Calculated properties

Task: estimate the DFT-PBEsol result for ordered TiNiGe0.5Si0.5 (P2_1/m, No. 11) (ε_biax = +0.5% in the (010) plane) (remark: doubtful: the average over energy may be far from the value at the Fermi level itself, and can even change the other way).
Answer: density of states within about 0.4 eV of the Fermi energy 0.538 states/eV per atom

Task: estimate the DFT (LDA) result for ReMo2HfS8 (P3m1, No. 156) (under uniaxial strain of -3% in the [0001] direction).
Answer: density of states within about 0.4 eV of the Fermi energy 0.286 states/eV per atom and max. atomic spin moment ms 0.001 μ_B

Q: What does DFT-PBE give for ordered Hf0.125Ti0.875Si (Pmmm, No. 47) (under uniaxial strain of +1.6% in the [010] direction)?
A: The density of states within about 0.4 eV of the Fermi energy is 0.568 states/eV per atom.

Q: What does DFT-PBEsol give for Ir3Mn (Cmcm, No. 63) (ε_biax = -1% in the (001) plane)?
A: The density of states within about 0.4 eV of the Fermi energy is 0.958 states/eV per atom, the max. atomic spin moment ms is 1.937 μ_B, the strain energy is 5.947 meV atom⁻¹ and the mean biaxial stress (tension positive) is -7.080 GPa.

Task: estimate the DFT (LDA) result for Al2FeLa3O9 (P4/mmm, No. 123) (under an applied pressure of 12 GPa).
Answer: density of states within about 0.4 eV of the Fermi energy 0.174 states/eV per atom and spin polarization near the Fermi level -59.15 %

Q: What does DFT-r2SCAN give for Sc2BN3 (P4/mmm, No. 123)?
A: The density of states within about 0.4 eV of the Fermi energy is 0.168 states/eV per atom.

Task: estimate the DFT-r2SCAN result for PtTiS2Se2 (P3m1, No. 156).
Answer: density of states within about 0.4 eV of the Fermi energy 0.215 states/eV per atom

Q: What does DFT-r2SCAN give for NiZrSi4 (P2/c, No. 13)?
A: The density of states within about 0.4 eV of the Fermi energy is 0.269 states/eV per atom.

Q: What does PBE+D3(BJ) give for SnSTe (P3m1) (+3% uniaxial strain along [0001])?
A: The density of states within about 0.4 eV of the Fermi energy is 0.397 states/eV per atom, the strain energy is 1.540 meV atom⁻¹ and the uniaxial normal stress (compression negative) is 0.642 GPa.

Task: estimate the DFT-r2SCAN result for ordered Si2Ge0.5Sn0.5C (Cm, No. 8).
Answer: density of states within about 0.4 eV of the Fermi energy 0.195 states/eV per atom

Q: What does DFT (LDA) give for stannite-type SnFeCu2Se4 (ε_biax = +0.5% in the (001) plane)?
A: The density of states within about 0.4 eV of the Fermi energy is 0.448 states/eV per atom and the max. atomic spin moment ms is 2.876 μ_B.

Task: estimate the DFT-PBEsol result for NbMnO4 (P2/c, No. 13) (remark: not the ground state).
Answer: density of states within about 0.4 eV of the Fermi energy 0.272 states/eV per atom, spin polarization near the Fermi level 91.92 % and max. atomic spin moment ms 3.081 μ_B

Task: estimate the DFT (LDA) result for ZrTiNb4N6 (C2) (at 9 GPa).
Answer: density of states within about 0.4 eV of the Fermi energy 0.372 states/eV per atom

Q: What does vdW-DF-C09 give for Al4HfZrC5 (R3m) (+1.5% biaxial strain in the (0001) plane)?
A: The density of states within about 0.4 eV of the Fermi energy is 0.164 states/eV per atom.

Q: What does rev-vdW-DF2 give for Pb8C7Ge (P3m1)?
A: The density of states within about 0.4 eV of the Fermi energy is 0.231 states/eV per atom.

Task: estimate the DFT-PBE result for GaMn3N (P4/mmm, No. 123) (remark: not the ground state).
Answer: density of states within about 0.4 eV of the Fermi energy 0.897 states/eV per atom and max. atomic spin moment ms 1.798 μ_B
Measurements on GaMn3N (cubic, Pm-3m) find an ordered moment of 2.34 μB (for Mn, 4.2 K).